| Formula | Symmetry | Method | Bulk modulus [GPa] |
|---|---|---|---|
| Pb₃SSe₂ | P3̄m1 | MACE-MPA-0 (machine-learned potential) | 45 |